Calculated properties

[LDA] ordered PbCdS0.5Te1.5 (C2/m, no. 12) (remark: doubtful: it includes the strain energy of another functional's geometry): E_f = -0.33 eV atom⁻¹